Relaxed structures from a DFT study of a Si vacancy near the interface of SiO2 on Si0.75Ge0.25(001) strained to Si

They can include metastable forms and reference structures, such as a clean host or a free molecule. Learned potentials proposed many of the starting structures, and made any amorphous part.

A periodic cell (Ge20H6O69Si112, charge -3, net moment 1 μB), relaxed in r2SCAN:
207
Lattice="10.8886 0 0 0 10.8886 0 0.5327 0.1803 30.2467" pbc="T T T"
O 2.835 8.203 0.131
O 8.351 2.714 0.239
Si 1.682 7.114 0.62
Si 1.326 1.309 0.741
Si 4.431 4.118 0.668
Si 3.952 9.318 0.657
Si 7.276 1.579 0.791
Si 7.496 7.396 0.802
Si 9.174 9.116 0.777
Si 9.459 3.776 0.87
Si 2.836 5.419 1.855
Si 2.85 0.04 1.988
Si 8.361 5.528 1.991
Si 0.118 8.211 1.985
Si 5.604 8.216 1.956
Si 5.714 2.781 2.077
Si 8.313 10.855 2.111
Si 0.063 2.602 2.197
Si 4.239 1.413 3.341
Si 1.534 4.063 3.327
Si 4.225 6.789 3.27
Si 7.041 4.158 3.418
Si 9.73 6.819 3.405
Si 1.498 9.55 3.362
Si 6.881 9.554 3.429
Si 9.624 1.286 3.544
Si 2.907 2.767 4.723
Si 2.897 8.172 4.664
Si 8.324 8.197 4.723
Ge 5.535 0.029 4.807
Si 8.336 2.769 4.799
Ge 0.176 5.408 4.776
Ge 5.561 5.455 4.752
Ge 0.143 10.82 4.852
Ge 1.544 1.397 6.159
Ge 6.959 1.424 6.2
Si 4.228 4.083 6.174
Si 9.691 4.064 6.2
Ge 1.582 6.829 6.159
Ge 6.971 6.85 6.165
Si 4.173 9.5 6.153
Si 9.632 9.482 6.215
Si 8.329 5.433 7.537
Si 0.137 8.144 7.539
Si 5.557 8.2 7.543
Si 2.865 10.871 7.542
Si 0.155 2.725 7.569
Si 5.58 2.771 7.579
Si 2.932 5.445 7.576
Si 8.317 10.901 7.572
Si 4.207 1.383 8.882
Si 9.663 1.393 8.948
Si 1.558 4.059 8.896
Si 6.985 4.1 8.939
Si 9.671 6.794 8.9
Si 1.501 9.502 8.893
Si 6.922 9.548 8.903
Si 4.269 6.829 8.971
Si 8.292 8.174 10.219
Si 2.919 2.735 10.295
Si 8.344 2.786 10.347
Ge 11.046 5.384 10.26
Si 2.862 8.185 10.298
Ge 11.005 10.838 10.298
Ge 5.534 10.921 10.3
Ge 5.681 5.475 10.392
Si 9.598 9.456 11.649
Ge 1.567 1.323 11.667
Ge 6.912 1.44 11.725
Si 4.258 4.083 11.717
Ge 1.466 6.821 11.697
Si 4.185 9.543 11.706
Si 9.71 4.117 11.771
Ge 7.174 6.83 11.852
Si 11.066 2.667 13.018
Si 10.62 7.848 13.028
Si 5.617 8.236 13.017
Si 8.212 10.806 12.996
Si 2.882 5.426 13.056
Si 2.797 10.81 13.149
Si 5.628 2.865 13.196
Si 8.916 5.74 13.362
Si 9.589 1.29 14.247
Si 1.193 9.299 14.237
Si 4.248 6.898 14.337
Si 1.503 4.043 14.391
Si 4.183 1.423 14.503
Si 7.169 4.311 14.473
Si 6.914 9.506 14.502
Ge 10.77 5.375 15.553
Si 2.696 8.143 15.606
Si 10.8 10.694 15.592
Si 8.345 2.66 15.696
Si 8.411 8.15 15.734
Ge 5.755 5.768 15.833
Si 3.013 2.954 15.891
Ge 5.515 10.903 15.893
O 1.053 0.771 16.295
Si 1.607 6.528 16.91
Si 10.104 3.562 16.951
Si 4.119 4.639 17.014
Si 3.849 9.579 17.043
Si 7.209 1.196 17.127
Si 9.251 9.777 17.095
Si 0.819 1.938 17.391
O 2.336 2.534 17.39
Ge 6.915 7.282 17.432
O 2.834 5.572 17.489
O 8.288 10.99 17.717
H 2.937 10.489 17.792
H 9.69 3.942 18.324
O 0.948 7.21 18.253
O 6.652 2.084 18.396
O 4.873 4.087 18.37
O 9.872 9.035 18.459
Si 5.264 8.553 18.558
O 0.371 1.208 18.779
Si 6.203 3.485 19.053
O 7.453 4.524 19.111
Si 10.542 7.693 19.071
O 9.511 6.436 19.173
Si 7.915 6.088 19.311
O 5.837 9.861 19.426
O 4.699 7.539 19.76
Si 10.91 1.218 20.335
O 5.769 3.175 20.579
O 11.056 8.116 20.57
O 9.314 1.142 20.689
O 7.69 6.361 20.939
Si 5.596 10.409 20.919
O 4.634 0.811 21.02
O 0.609 2.582 20.96
O 0.686 10.763 20.975
O 3.204 2.954 21.274
Si 4.687 2.369 21.445
Si 4.53 7.683 21.357
Si 10.919 9.393 21.541
O 7.016 10.856 21.541
O 1.556 4.957 21.663
O 3.012 7.264 21.749
Si 8.577 0.204 21.793
Si 1.732 3.335 21.822
O 4.883 9.217 21.776
O 9.336 9.662 21.818
O 5.491 6.708 22.219
Si 6.995 6.143 22.376
Si 2.316 6.062 22.566
O 6.979 4.582 22.848
O 5.205 2.548 22.978
O 0.765 9.107 22.95
O 8.729 0.904 23.244
O 1.486 2.841 23.343
O 3.467 5.234 23.353
O 7.703 6.977 23.588
O 1.334 6.667 23.697
Si 6.212 3.514 23.799
H 1.962 3.263 24.066
Si 0.658 8.058 24.162
O 10.015 7.757 24.5
O 7.231 2.567 24.623
Si 8.108 1.207 24.693
O 5.356 4.358 24.89
Si 3.938 5.122 24.884
Si 8.571 7.228 24.927
O 7.197 10.821 25.164
O 4.079 6.586 25.541
O 1.371 8.658 25.465
O 2.771 4.224 25.571
O 9.352 1.466 25.696
O 8.722 5.827 25.745
O 7.947 8.376 25.898
O 5.437 8.856 25.969
H 2.856 10.603 26.085
Si 6.888 9.577 26.169
O 0.777 2.711 26.398
Si 2.145 9.449 26.645
Si 4.549 7.67 26.653
Si 10.166 2.248 26.852
Si 2.053 3.585 26.873
O 9.357 3.619 27.187
Si 8.98 5.202 27.221
O 3.233 8.392 27.263
O 3.135 2.631 27.593
O 5.302 4.168 27.652
O 1.082 9.973 27.742
O 6.943 10.2 27.666
O 1.643 4.802 27.837
O 5.408 6.844 27.759
O 10.204 6.034 27.911
O 5.389 1.456 27.969
O 10.339 1.191 28.067
O 7.612 5.375 28.053
Si 4.593 2.832 28.268
Si 6.031 5.458 28.346
Si 6.17 0.251 28.749
Si 0.588 5.551 28.814
Si 11.049 10.799 28.797
O 9.961 9.786 29.437
O 1.391 6.756 29.522
O 5.115 10.21 29.547
H 7.733 7.319 29.617
O 7.235 0.968 29.713
O 4.468 3.127 29.848
O 10.911 4.471 29.855
O 5.778 5.377 29.942
O 1.049 0.419 30.03
H 2.396 2.487 30.058

A periodic cell (Ge20H6O69Si112, charge -1, net moment 1 μB), relaxed in r2SCAN:
207
Lattice="10.8886 0 0 0 10.8886 0 0.5327 0.1803 30.2467" pbc="T T T"
O 2.793 8.191 0.139
O 8.308 2.699 0.235
Si 4.387 4.111 0.637
Si 1.636 7.095 0.589
Si 3.917 9.312 0.618
Si 1.266 1.28 0.708
Si 9.126 9.101 0.741
Si 7.23 1.559 0.759
Si 9.42 3.773 0.827
Si 7.436 7.374 0.752
Si 2.792 5.409 1.841
Si 5.561 8.197 1.932
Si 2.808 0.033 1.963
Si 8.3 5.517 1.959
Si 0.076 8.195 1.962
Si 5.665 2.765 2.052
Si 8.271 10.844 2.091
Si 10.913 2.604 2.17
Si 4.195 1.398 3.321
Si 1.478 4.065 3.314
Si 4.183 6.772 3.254
Si 1.449 9.548 3.338
Si 6.977 4.15 3.398
Si 9.678 6.795 3.372
Si 6.83 9.543 3.402
Si 9.591 1.275 3.515
Si 2.852 2.752 4.707
Ge 5.505 5.443 4.747
Si 2.849 8.167 4.651
Si 8.272 8.175 4.706
Si 8.291 2.754 4.778
Ge 0.12 5.403 4.762
Ge 0.102 10.815 4.837
Ge 5.488 10.904 4.785
Ge 1.518 6.829 6.13
Si 4.13 9.498 6.138
Ge 1.501 1.385 6.152
Ge 6.908 1.408 6.168
Si 9.645 4.049 6.186
Si 4.153 4.073 6.16
Ge 6.918 6.834 6.15
Si 9.588 9.466 6.183
Si 5.516 2.749 7.54
Si 8.281 5.421 7.524
Si 10.985 8.147 7.529
Si 5.51 8.193 7.534
Si 2.822 10.865 7.543
Si 8.269 10.878 7.535
Si 11.001 2.71 7.569
Si 2.833 5.439 7.561
Si 9.628 1.338 8.916
Si 4.158 1.383 8.879
Si 1.47 4.064 8.928
Si 6.913 4.069 8.886
Si 4.178 6.824 8.923
Si 9.629 6.794 8.877
Si 1.456 9.501 8.9
Si 6.883 9.544 8.887
Si 8.251 8.157 10.204
Si 8.278 2.725 10.265
Si 2.88 2.755 10.298
Ge 10.902 5.369 10.316
Ge 5.592 5.464 10.299
Si 2.804 8.17 10.304
Ge 10.969 10.829 10.329
Ge 5.502 10.915 10.282
Ge 1.495 1.391 11.677
Ge 6.888 1.423 11.707
Si 4.261 4.078 11.712
Ge 7.151 6.684 11.723
Ge 1.44 6.754 11.703
Si 9.564 9.414 11.67
Si 4.165 9.534 11.675
Si 9.419 4.129 11.75
Si 10.947 2.781 13.038
Si 5.625 8.166 12.961
Si 8.22 10.818 12.99
Si 2.902 5.419 13.07
Si 10.763 7.93 13.075
Si 2.848 10.899 13.139
Si 5.724 2.938 13.185
Si 9.607 1.29 14.259
Si 1.346 9.35 14.262
Si 1.524 4.054 14.411
Si 7.451 4.452 14.384
Si 4.287 6.879 14.351
Si 6.881 9.502 14.422
Si 4.272 1.485 14.487
Si 9.347 6.512 14.531
Si 10.901 10.722 15.558
Si 8.43 2.711 15.707
Si 2.798 8.161 15.66
Ge 11.057 5.395 15.843
Ge 5.858 5.724 15.764
Si 8.26 8.185 15.815
Si 3.053 2.964 15.898
Ge 5.589 10.938 15.867
O 1.104 0.821 16.286
Si 10.16 3.556 17.041
Si 4.26 4.599 17.004
Si 3.945 9.637 17.045
Si 7.319 1.185 17.113
Si 1.833 6.566 17.086
Si 9.417 9.744 17.069
Si 0.889 1.943 17.435
O 2.403 2.548 17.409
Ge 6.886 7.195 17.502
O 3.088 5.621 17.576
O 8.386 10.921 17.616
H 3.022 10.55 17.771
O 5.043 3.986 18.301
O 6.822 2.009 18.441
H 9.731 3.887 18.417
O 1.133 7.199 18.425
O 10.022 8.98 18.401
Si 5.3 8.578 18.583
O 0.424 1.15 18.776
Si 6.339 3.418 19.069
O 7.568 4.484 19.127
Si 10.651 7.672 19.133
O 9.593 6.429 19.157
Si 8.007 6.048 19.345
O 5.911 9.863 19.438
O 4.684 7.574 19.747
Si 10.958 1.216 20.343
O 5.85 3.138 20.575
O 11.054 8.129 20.64
O 9.36 1.157 20.683
O 0.672 2.6 20.895
O 7.76 6.339 20.949
Si 5.636 10.423 20.931
O 4.652 0.811 21.002
O 0.721 10.769 21.009
O 3.263 2.995 21.21
Si 4.723 2.37 21.429
Si 4.545 7.697 21.355
O 7.045 10.903 21.54
O 1.59 4.976 21.626
Si 10.936 9.419 21.602
Si 8.605 0.246 21.803
Si 1.788 3.354 21.773
O 3.029 7.293 21.754
O 4.935 9.22 21.778
O 9.352 9.698 21.845
O 5.516 6.686 22.156
Si 7.014 6.13 22.372
Si 2.329 6.076 22.553
O 6.99 4.573 22.849
O 5.209 2.553 22.969
O 0.768 9.13 23.013
O 8.745 0.96 23.244
O 1.545 2.827 23.281
O 3.48 5.247 23.338
O 7.686 6.984 23.582
O 1.335 6.665 23.678
Si 6.209 3.515 23.805
H 2.003 3.242 24.019
Si 0.65 8.035 24.187
O 10.007 7.715 24.497
O 7.214 2.567 24.643
Si 8.092 1.208 24.691
O 5.349 4.366 24.887
Si 3.927 5.12 24.875
Si 8.555 7.216 24.925
O 7.183 10.806 25.122
O 2.755 4.208 25.54
O 1.344 8.596 25.518
O 4.044 6.576 25.552
O 9.32 1.435 25.721
O 8.672 5.809 25.739
O 7.941 8.372 25.892
O 5.425 8.839 25.936
Si 6.871 9.568 26.132
H 2.802 10.591 26.068
O 0.746 2.7 26.37
Si 4.537 7.668 26.643
Si 2.126 9.43 26.657
Si 10.144 2.236 26.849
Si 2.021 3.576 26.835
O 9.336 3.606 27.193
Si 8.943 5.184 27.209
O 3.241 8.404 27.281
O 3.093 2.623 27.574
O 5.26 4.165 27.645
O 6.91 10.201 27.63
O 1.609 4.795 27.801
O 5.399 6.845 27.752
O 1.075 9.956 27.773
O 10.16 6.03 27.898
O 5.35 1.455 27.96
O 10.336 1.19 28.079
O 7.585 5.347 28.063
Si 4.547 2.828 28.247
Si 6.002 5.451 28.328
Si 6.133 0.24 28.71
Si 0.554 5.539 28.773
Si 11.006 10.773 28.79
O 9.897 9.757 29.405
O 1.351 6.743 29.497
O 5.083 10.195 29.517
H 7.689 7.324 29.561
O 7.199 0.941 29.693
O 4.405 3.121 29.834
O 10.884 4.461 29.83
O 5.738 5.373 29.931
H 2.326 2.415 29.977
O 0.949 0.355 30.086

A periodic cell (Ge20H6O69Si112), relaxed in r2SCAN:
207
Lattice="10.8886 0 0 0 10.8886 0 0.5327 0.1803 30.2467" pbc="T T T"
O 2.8 8.19 0.136
O 8.318 2.701 0.232
Si 4.393 4.113 0.629
Si 1.641 7.095 0.578
Si 3.924 9.311 0.608
Si 1.271 1.277 0.698
Si 7.238 1.56 0.748
Si 7.444 7.37 0.742
Si 9.132 9.098 0.731
Si 9.432 3.773 0.815
Si 2.799 5.411 1.833
Si 8.312 5.517 1.95
Si 5.57 8.196 1.92
Si 2.818 0.033 1.952
Si 5.676 2.768 2.043
Si 0.083 8.196 1.953
Si 8.28 10.844 2.08
Si 10.925 2.608 2.16
Si 4.194 6.772 3.241
Si 4.206 1.398 3.307
Si 1.488 4.067 3.304
Si 1.46 9.547 3.325
Si 6.995 4.147 3.387
Si 9.688 6.795 3.362
Si 6.839 9.542 3.389
Si 9.604 1.275 3.5
Si 2.862 8.168 4.637
Si 2.863 2.753 4.692
Ge 0.13 5.402 4.75
Ge 5.523 5.445 4.728
Si 8.283 8.179 4.694
Si 8.306 2.748 4.77
Ge 0.115 10.817 4.82
Ge 5.496 10.902 4.77
Ge 1.515 1.383 6.135
Si 4.177 4.071 6.133
Ge 1.53 6.828 6.111
Ge 6.929 6.836 6.137
Si 4.14 9.499 6.126
Ge 6.92 1.396 6.156
Si 9.659 4.047 6.174
Si 9.602 9.471 6.166
Si 5.527 2.74 7.521
Si 2.861 5.439 7.527
Si 8.293 5.423 7.508
Si 5.522 8.197 7.523
Si 11.003 8.157 7.505
Si 2.833 10.866 7.534
Si 8.282 10.871 7.531
Si 11.018 2.706 7.556
Si 9.649 6.802 8.845
Si 9.642 1.339 8.904
Si 4.175 1.376 8.87
Si 1.523 4.05 8.886
Si 6.919 4.066 8.859
Si 4.181 6.833 8.902
Si 1.465 9.505 8.889
Si 6.897 9.534 8.889
Si 8.287 2.737 10.247
Ge 10.986 5.398 10.237
Si 8.271 8.134 10.204
Si 2.898 2.744 10.295
Ge 5.578 5.447 10.265
Si 2.815 8.179 10.295
Ge 10.97 10.822 10.323
Ge 5.524 10.922 10.283
Si 9.531 4.157 11.625
Ge 1.494 1.389 11.663
Ge 6.911 1.441 11.71
Si 4.26 4.088 11.709
Ge 7.137 6.639 11.687
Ge 1.457 6.763 11.7
Si 9.56 9.411 11.671
Si 4.188 9.525 11.664
Si 10.947 2.801 13.031
Si 5.638 8.138 12.971
Si 8.22 10.819 12.995
Si 2.901 5.42 13.078
Si 10.742 7.903 13.062
Si 2.849 10.886 13.126
Si 5.736 2.964 13.177
Si 9.595 1.317 14.251
Si 1.323 9.338 14.267
Si 1.524 4.053 14.418
Si 4.27 6.886 14.367
Si 6.878 9.497 14.421
Si 4.278 1.49 14.493
Si 7.365 4.501 14.553
Si 9.316 6.455 14.574
Si 10.881 10.735 15.549
Si 8.436 2.717 15.737
Si 2.779 8.165 15.675
Si 8.228 8.162 15.825
Si 3.047 2.956 15.907
Ge 11.045 5.366 15.866
Ge 5.793 5.777 15.862
Ge 5.577 10.928 15.867
O 1.096 0.813 16.283
Si 7.295 1.18 17.118
Si 10.163 3.536 17.085
Si 4.216 4.588 17.055
Si 1.806 6.574 17.104
Si 3.925 9.648 17.054
Si 9.408 9.735 17.063
O 2.403 2.525 17.413
Si 0.891 1.916 17.454
O 3.029 5.598 17.604
Ge 6.871 7.231 17.554
O 8.364 10.906 17.591
H 3.001 10.576 17.758
O 5.007 3.969 18.337
O 6.805 2.01 18.436
O 1.107 7.213 18.431
O 10.004 8.981 18.397
H 9.729 3.878 18.455
Si 5.271 8.609 18.611
O 0.424 1.116 18.783
Si 6.322 3.412 19.089
O 7.543 4.49 19.111
Si 10.628 7.679 19.149
O 9.575 6.432 19.15
Si 7.995 6.045 19.367
O 5.879 9.895 19.451
O 4.653 7.594 19.755
Si 10.965 1.207 20.356
O 5.861 3.119 20.596
O 11.029 8.136 20.649
O 9.365 1.155 20.688
O 0.688 2.599 20.874
O 4.638 0.812 21.042
O 7.761 6.327 20.964
Si 5.627 10.431 20.962
O 0.726 10.764 21.027
O 3.27 3.013 21.215
Si 4.531 7.698 21.371
Si 4.72 2.374 21.46
O 7.048 10.907 21.541
O 1.583 4.979 21.629
Si 10.932 9.42 21.628
Si 8.604 0.257 21.819
Si 1.788 3.358 21.773
O 3.016 7.296 21.767
O 4.94 9.214 21.797
O 9.353 9.71 21.874
O 5.507 6.671 22.141
Si 7.003 6.124 22.388
Si 2.323 6.073 22.566
O 6.989 4.568 22.858
O 5.205 2.56 22.995
O 0.777 9.118 23.025
O 8.736 0.987 23.248
O 1.535 2.82 23.273
O 3.481 5.243 23.339
O 7.66 6.988 23.593
O 1.333 6.654 23.696
Si 6.21 3.521 23.829
H 1.985 3.229 24.02
Si 0.643 8.024 24.201
O 9.993 7.707 24.475
Si 8.09 1.214 24.704
O 7.211 2.573 24.669
O 5.353 4.384 24.9
Si 3.922 5.123 24.879
Si 8.546 7.215 24.928
O 7.183 10.806 25.117
O 2.755 4.199 25.535
O 1.315 8.582 25.542
O 4.03 6.582 25.552
O 9.32 1.43 25.731
O 8.669 5.807 25.738
O 7.944 8.374 25.897
O 5.426 8.839 25.931
H 2.788 10.583 26.039
Si 6.872 9.568 26.129
O 0.745 2.698 26.372
Si 4.534 7.673 26.64
Si 2.122 9.431 26.655
Si 2.021 3.575 26.832
Si 10.144 2.237 26.855
O 9.337 3.607 27.197
Si 8.941 5.184 27.209
O 3.243 8.414 27.281
O 3.091 2.624 27.579
O 5.255 4.168 27.647
O 6.912 10.203 27.626
O 5.397 6.848 27.748
O 1.611 4.802 27.79
O 1.088 9.971 27.781
O 10.157 6.032 27.9
O 5.352 1.459 27.958
O 10.338 1.197 28.091
O 7.583 5.349 28.063
Si 4.546 2.829 28.246
Si 6 5.455 28.323
Si 6.137 0.243 28.702
Si 0.557 5.542 28.762
Si 11.007 10.777 28.792
O 9.899 9.752 29.398
O 1.355 6.746 29.491
O 5.088 10.198 29.513
H 7.698 7.317 29.553
O 7.203 0.942 29.688
O 4.408 3.119 29.836
O 10.899 4.462 29.825
O 5.739 5.379 29.929
H 2.329 2.401 29.956
O 0.936 0.348 30.104

A periodic cell (Ge20H6O69Si112), relaxed in r2SCAN:
207
Lattice="10.8886 0 0 0 10.8886 0 0.5327 0.1803 30.2467" pbc="T T T"
O 2.826 8.265 0.131
O 8.335 2.781 0.238
Si 4.415 4.152 0.635
Si 1.669 7.171 0.576
Si 3.953 9.383 0.604
Si 1.294 1.341 0.681
Si 7.271 1.625 0.749
Si 9.166 9.152 0.746
Si 9.444 3.847 0.844
Si 7.467 7.443 0.753
Si 2.822 5.476 1.818
Si 2.848 0.113 1.941
Si 5.594 8.276 1.924
Si 5.705 2.827 2.047
Si 8.334 5.597 1.965
Si 0.118 8.265 1.962
Si 8.318 0.029 2.075
Si 0.063 2.672 2.157
Si 4.214 6.846 3.23
Si 4.229 1.474 3.306
Si 1.511 4.146 3.295
Si 1.49 9.63 3.316
Si 7.015 4.227 3.38
Si 9.715 6.881 3.372
Si 6.865 9.634 3.383
Si 9.629 1.353 3.499
Si 2.887 8.251 4.625
Si 2.895 2.844 4.68
Ge 0.162 5.488 4.748
Ge 5.553 5.531 4.712
Si 8.314 8.284 4.687
Ge 5.525 0.104 4.769
Si 8.334 2.841 4.755
Ge 0.148 10.903 4.808
Ge 1.537 1.48 6.111
Ge 6.943 1.51 6.144
Si 4.216 4.165 6.118
Ge 1.558 6.922 6.112
Ge 6.951 6.943 6.107
Si 4.16 9.588 6.11
Si 9.678 4.143 6.161
Si 9.63 9.581 6.163
Si 2.861 0.085 7.501
Si 8.309 0.111 7.509
Si 0.154 2.802 7.523
Si 5.566 2.856 7.523
Si 2.914 5.533 7.508
Si 8.32 5.547 7.473
Si 0.142 8.266 7.499
Si 5.546 8.291 7.494
Si 4.202 1.477 8.846
Si 1.569 4.134 8.834
Si 6.955 4.224 8.847
Si 9.671 6.909 8.828
Si 6.916 9.653 8.833
Si 9.652 1.475 8.891
Si 4.221 6.932 8.895
Si 1.498 9.627 8.869
Ge 0.195 5.516 10.145
Si 8.284 8.288 10.141
Ge 5.541 0.122 10.241
Si 8.332 2.924 10.212
Ge 10.995 0.062 10.282
Si 2.912 2.823 10.265
Ge 5.594 5.554 10.288
Si 2.871 8.31 10.258
Ge 6.913 1.604 11.576
Si 9.718 4.263 11.589
Ge 1.495 6.904 11.638
Si 9.572 9.545 11.608
Ge 1.535 1.458 11.667
Si 4.214 4.204 11.692
Ge 7.026 6.966 11.675
Si 4.218 9.634 11.677
Si 8.247 0.154 12.846
Si 11.074 2.945 12.957
Si 8.683 5.842 12.996
Si 10.658 7.913 12.951
Si 5.638 2.973 13.087
Si 2.914 5.592 13.091
Si 5.623 8.328 13.055
Si 2.788 10.867 13.08
Si 9.67 1.503 14.101
Si 1.306 9.287 14.306
Si 6.935 9.798 14.338
Si 4.132 1.542 14.354
Si 1.419 4.339 14.429
Si 7.209 4.384 14.401
Si 4.304 6.989 14.464
Si 10.669 10.692 15.322
Si 8.378 2.718 15.624
Ge 5.442 0.171 15.777
Si 2.924 2.998 15.771
Ge 5.886 5.766 15.851
Si 2.74 8.128 15.852
Si 8.702 9.595 15.904
Ge 10.943 5.552 16.119
O 0.406 0.342 16.738
Si 9.306 7.528 16.817
Si 7.253 1.111 16.981
O 2.205 2.197 17.032
Si 10.064 3.517 17.01
Si 4.336 4.443 16.988
Si 4.09 9.575 17.082
O 8.193 10.642 17.137
Si 0.682 1.777 17.429
Si 1.931 6.402 17.36
O 3.209 5.432 17.671
Ge 7.168 6.914 17.72
H 3.273 10.43 17.994
O 5.198 3.705 18.158
O 10.131 8.096 18.156
H 9.551 3.698 18.377
O 6.968 1.776 18.45
Si 5.524 8.48 18.605
O 1.363 6.761 18.854
O 0.527 1.479 18.997
Si 6.371 3.134 19.112
Si 10.763 7.176 19.342
O 7.589 4.167 19.401
O 9.749 5.902 19.489
O 6.007 9.775 19.508
Si 8.115 5.693 19.603
O 4.749 7.485 19.679
Si 10.897 1.191 20.478
O 5.697 2.853 20.532
O 9.276 1.062 20.675
O 10.944 7.997 20.712
O 0.626 10.641 20.934
Si 5.622 10.285 21.006
O 4.54 0.59 21.089
O 7.864 6.162 21.142
O 0.505 2.443 21.343
O 3.14 2.785 21.286
Si 4.554 7.533 21.295
Si 4.606 2.16 21.486
O 3.025 7.132 21.649
Si 10.85 9.332 21.615
O 6.976 10.861 21.66
Si 8.552 0.185 21.843
O 1.556 4.835 21.757
O 4.963 9.025 21.79
O 9.272 9.621 21.87
Si 1.744 3.222 22
O 5.5 6.489 22.072
Si 6.972 5.98 22.474
Si 2.335 5.995 22.573
O 6.933 4.418 22.902
O 5.151 2.408 22.996
O 0.712 9.098 23.022
O 8.784 0.931 23.255
O 3.509 5.215 23.369
O 1.684 2.773 23.543
O 1.379 6.664 23.684
O 7.523 6.876 23.71
Si 6.144 3.363 23.848
H 2.106 3.298 24.23
Si 0.595 7.983 24.182
O 9.942 7.599 24.385
Si 8.147 1.161 24.715
O 7.169 2.444 24.684
O 5.298 4.221 24.93
Si 3.954 5.103 24.905
Si 8.523 7.137 24.956
O 7.306 10.721 25.142
O 4.176 6.569 25.527
O 2.73 4.3 25.607
O 1.199 8.538 25.562
O 9.376 1.47 25.72
O 8.696 5.735 25.76
H 2.747 10.513 25.928
O 7.983 8.297 25.964
O 5.474 8.861 25.975
Si 6.944 9.53 26.179
O 0.766 2.759 26.457
Si 4.576 7.677 26.638
Si 2.092 9.392 26.61
Si 10.166 2.253 26.885
Si 2.054 3.617 26.904
Si 8.975 5.175 27.25
O 3.229 8.376 27.209
O 9.327 3.591 27.274
O 3.16 2.65 27.57
O 5.322 4.208 27.665
O 6.981 10.211 27.658
O 5.418 6.884 27.785
O 1.132 9.98 27.776
O 5.425 1.498 27.946
O 1.697 4.821 27.908
O 10.218 6.034 27.876
O 10.353 1.187 28.094
O 7.633 5.411 28.115
Si 4.612 2.862 28.245
Si 6.045 5.5 28.354
Si 6.195 0.28 28.703
Si 0.598 5.599 28.794
Si 11.053 10.785 28.791
O 9.95 9.765 29.407
O 1.362 6.84 29.495
O 5.122 10.255 29.506
H 7.725 7.394 29.563
O 7.249 0.988 29.695
O 4.454 3.15 29.836
H 2.335 2.472 29.935
O 10.917 4.553 29.871
O 5.773 5.423 29.955
O 0.987 0.386 30.091
